Crystal  Space group  Method  Fröhlich α (electrons)  Electron polaron binding energy Ep [meV]  Effective mass of the electron polaron [mₑ]  Valence-band Fröhlich constant  Average longitudinal optical (LO) phonon energy [meV]
gamma-eucryptite (LiAlSiO₄)  -  r2SCAN  1.95  178  0.73  7.39  89
PbSO3  P21/m  r2SCAN  3.74  142  1.9  6.74  36